r2SCAN run on Mg2LaZn4 (I4/mmm) finished: DOS within ~0.2 eV of EF = 0.397 states/eV per atom
PBEsol+D3(BJ) run on LaAgIn₅ (P4/mmm) finished: ΔHf = -0.31 eV per atom
PBEsol run on Y₃Ru₂Cu (P4/mmm) finished: lowest optical-branch frequency at the BZ center (negative for an imaginary mode) = 70.23 1/cm, phonon-limited basal-plane resistivity at 300 K = 13.93 micro-ohm cm, c-axis resistivity due to electron-phonon scattering at 300 K = 10.88 micro-ohm cm, λ = 0.224, electron mean free path (EMFP) at 300 K = 13.31 nm
SCAN0 run on Y2ScInN4 (P4mm), -2% biaxial strain in the (001) plane finished: calculated min. direct gap = 2.448 eV
HSE06 run on SrNiIn₃ (Fmm2) (remark: doubtful) finished: DOS within ~0.4 eV of EF = 0.411 states/eV per atom
PBEsol run on LaBi₄AgS₈ (R3m), cell parameters taken from LaIn₄AgS₈ (remark: without LO-TO splitting) finished: maximum zone-center phonon frequency (no LO-TO splitting) = 368 1/cm
PBEsol run on LiSrCuCl₃F₃ (P1) (remark: not the ground state; doubtful) finished: highest zone-center phonon frequency of the computed cell = 402.4 1/cm
DD-r2SCANH run on Sr₂CAs₂ClBr (Cm) finished: calculated bandgap energy = 2.42 eV
HSE06 run on Sr₂AgAu₄Sb₃ (P-4m2), cell parameters taken from Ba₂AgAu₄Sb₃ finished: calculated bandgap energy = 0.00 eV
HSE06 run on AgAlSTe (I2₁2₁2₁) finished: calculated min. direct gap = 2.117 eV
r2SCAN+D3(BJ)+SOC run on TaPt₂S₃TeSe₂ (Cm) finished: DOS within ~0.4 eV of EF = 0.357 states/eV per atom
PBEsol+SOC run on CoNi₇ (Fm-3m) finished: DOS within ~0.2 eV of EF = 1.539 states/eV per atom, largest single-site spin moment (m_max) = 1.682 μB, magnitude of the largest atomic orbital magnetic moment = 0.090 μB
PBEsol run on HfZrSi₂O₈ (I-4m2) finished: mean atomic volume = 10.8 Å³/atom
SevenNet-l3i5 (machine-learned potential) run on Na2PbCdCl6 (R3) finished: Hill-averaged shear modulus GH = 8.71 GPa, VRH-averaged elastic modulus E = 23.16 GPa, C11 = 33.54 GPa, C12 = 17.70 GPa, C13 = 17.20 GPa, C33 = 33.61 GPa
PBEsol run on niobium monoselenide (P-6m2) finished: DOS within ~0.2 eV of EF = 0.669 states/eV per atom, mean carrier speed at the Fermi energy = 5.156 10⁵ m/s
HSE12s run on Ti₄RuAlC₂ (P-6m2) finished: DOS within ~0.2 eV of EF = 0.468 states/eV per atom